Simulation summary

crystal; symmetry; case; functional; remark; result
TaIrCo₄; F4̄3m; -; hybrid DFT (HSE06); doubtful: the cells may be in different spin or electronic states, so their differences needn't come from the stated change; "density of states within about 0.4 eV of the Fermi energy 0.412 states/eV per atom; spin polarization around the Fermi energy -73.28 %"
Ni₄AuAl₃; P4/mmm; Pb-for-Al substitution (site 1 of 3), 1-in-12 replacement; DFT (r2SCAN); -; substitutional energy 3.30 eV
Ba₄CaMg₃Ge₄; Pm; -; PET-OMAD-S (machine-learned potential); -; bulk modulus 33 GPa
Mg3WRh4; I4/mmm; -; r2SCAN-L; -; density of states within about 0.2 eV of the Fermi energy 0.298 states/eV per atom
Ba10Sr5O13Br2; C2/m; close pair; hybrid DFT (HSE06); -; "calculated largest gap near EF 3.672 eV; calculated HOMO-LUMO gap 0.000 eV"
Nb₂CrFe₃; R3̄m; -; DFT-LDA; -; density of states within about 0.4 eV of the Fermi energy 1.349 states/eV per atom
Pt₃Ni₂CuAl₆; Cmmm; -; AM05; -; density of states within about 0.4 eV of the Fermi energy 0.355 states/eV per atom
Cu₇Ge; Fm3̄m; Bi-for-Ge substitution, 1-in-4 replacement; PET-OMat-S (machine-learned potential); -; substitutional energy 1.57 eV
RbScO2; -; (110) film, about 10 Å thick (on the ordered crystal's own axes), with Na for the outermost Rb; DFT-LDA; -; calculated electronic band gap 2.79 eV
ScIn₃AlN₅; Imm2; (100) facet, 3.4 Å thick film; DFT (PBEsol); -; surface energy per unit area 1.08 J/m^2
BaAgP; P6₃/mmc; (112̄0) facet, 6.6 Å thick film; hybrid DFT (HSE06); -; VBM depth below vacuum 3.82 eV
BaPdCl₄; Pbcn; -; r2SCANh; -; "calculated largest gap near EF 2.836 eV; calculated HOMO-LUMO gap 2.521 eV"